Calculated properties

PBEsol ΔSCF on r2SCAN+rVV10 geometries predicts that a surface Ni atom (bonded to 9 Ni, and to C and Co of the adsorbate; 0.1 Å above the adsorbate-free surface's top heavy atom) beside the adsorbed product of the step CoCp(CO)2 → Co(C5H5)(CO)* + CO* on bare Ni(111) (coverage 1.20 per nm²) (remark: its lab check passed, but had no case like this; its calibration, in a metal, may not carry over; the product may have lower forms; about the mean of a spin-split line) has a core-level Ni 2p3/2 binding energy (from the Fermi level, calibrated to one measured line) of 852.19 eV.